Computed values

CdCa$_2$O$_3$ (No. 71), on the lattice of Ca2MgO3
functional: DFT-r2SCAN
θ$_D$ from the mean sound velocity: 569.5 K

Sn$_6$Ru$_5$Co (No. 12), -1.2% biaxial strain in the (001) plane
functional: CHGNet 0.3.0 (machine-learned potential)
E(ε) − E(0): 1.720 meV atom⁻¹
mean biaxial stress (tension positive): -1.150 GPa

Pt$_3$TeS$_3$Se$_2$ (No. 156)
functional: PET-MAD-S 1.6 (machine-learned potential)
remark: doubtful: it includes the strain energy of another functional's geometry
enthalpy of formation: -0.4 eV per atom

USb$_2$ (No. 129)
functional: DFT-PBEsol
a-axis length: 4.254 Å
lattice constant c: 8.509 Å
theoretical density: 10.39 g cm⁻³
mean NN distance: 3.050 Å
experiment: a = 4.281, c = 8.759 Å (Cu2Sb type), density = 10.04 g/cm³ (tetragonal)

ZnCu$_2$W (No. 123)
functional: PET-OMat-S (machine-learned potential)
V/N: 13 A^3/atom

CuIr$_2$Zr$_3$ (No. 123)
functional: DFT-PBEsol
enthalpy of formation: -0.6 eV per atom

MnAl2GeO6 (R3)
functional: DFT-PBEsol
V/N: 9 A^3/atom

VAlO3 (P63/mmc), spins up-up-down-down
functional: DFT (LDA)
net magnetization: 0.0 μ_B/atom

C$_6$H$_4$N$_2$O (No. 14)
functional: r2SCAN+D3(BJ)
direction-averaged hole mass m$_h$ (harmonic mean): 4.237 m_0

SnInCu (No. 99)
functional: WC
density of states within about 0.2 eV of the Fermi energy: 0.414 states/eV per atom

MnS$_6$F$_2$ (No. 12), -2.4% biaxial strain in the (010) plane
functional: r2SCAN+rVV10
distance from Mn to its farthest first-shell neighbor: 2.137 Å
out-of-plane strain ε$_⊥$ for the (010) orientation: 2.164 %

HfZr3STe7 (P3m1), at 4.5 GPa
functional: DFT (LDA)
calculated bandgap energy: 0.0 eV

VAg$_3$Sc$_3$S$_8$ (No. 166)
functional: DFT-r2SCAN
V/N: 20 A^3/atom

Mn4Se2STe (I-42m)
functional: DFT-PBEsol
remark: not the ground state
density of states within about 0.2 eV of the Fermi energy: 0.579 states/eV per atom
near-E$_F$ spin polarization: -44.59 %
maximum spin magnetic moment on a single atom: 4.241 Bohr magnetons

Cu$_2$SiSe$_3$ (No. 8), Cm order with 56% unlike pairs
functional: DFT-PBEsol
remark: doubtful: it relaxed to a cell whose proportions differ from the given one's by over 8%
V/N: 20 A^3/atom

Ga$_4$Mn$_2$Sc (No. 139)
functional: r2SCAN+rVV10
net magnetization: 0.8 μ_B/atom

Ca4Bi3SbO14 (C2/m)
functional: DFT-r2SCAN
remark: doubtful
calculated bandgap energy: 0.9 eV

Sn$_2$MgO$_3$ (No. 156), on the lattice of MgZn2O3
functional: HISS
remark: doubtful: a control may not isolate what it is meant to, or may not be quite as described
calculated bandgap energy: 0.0 eV

Nb$_2$WTaSi$_4$Sb$_4$ (No. 107)
functional: r2SCAN+SOC
enthalpy of formation: -0.3 eV per atom

Hg$_3$Cd$_2$S$_4$Se (No. 44)
functional: MACE-MPA-0 (machine-learned potential)
lowest zone-centre optic mode frequency (negative when imaginary): 20.26 1/cm

Cd$_3$MgS$_2$TeSe (No. 6)
functional: DFT-r2SCAN
calculated bandgap energy: 1.1 eV

B$_7$Bi$_3$As$_2$Sb$_2$ (No. 160)
functional: MS-PBEl
remark: doubtful: it includes the strain energy of another functional's geometry
enthalpy of formation: 0.5 eV per atom

Yb$_4$SiSe$_3$ (No. 47)
functional: DFT-HSE06
density of states within about 0.4 eV of the Fermi energy: 0.932 states/eV per atom

CrCo7 (P4/mmm), -1.5% biaxial strain in the (001) plane
functional: DFT-PBEsol
remark: doubtful
density of states within about 0.2 eV of the Fermi energy: 1.247 states/eV per atom
near-E$_F$ spin polarization: -50.59 %
maximum spin magnetic moment on a single atom: 1.626 Bohr magnetons
E(ε) − E(0): 4.845 meV atom⁻¹
mean biaxial stress (tension positive): -4.717 GPa